Calculated properties

We ran r2SCAN+rVV10 on tetragonal (P42/nmc) ZrO2:Lu with Lu at a cation-site fraction of 6.25% and compensating V_O at an O-site fraction of 1.56% (film constrained in plane to the (111) net of the polar phase, biaxially strained by -2%, own lowest-energy orientation, alloy modeled by one Zr30Lu2O63 SQS) and found that its mean biaxial stress (tension positive) is -3.3 GPa.